Simulation summary

At the PBE0@PBE level, TaNbO5 (space group Pmm2) shows a theoretical band gap of 4.55 eV.
According to vdW-DF, HfTe2 (space group P-3m1) has a theoretical band gap of 0.00 eV.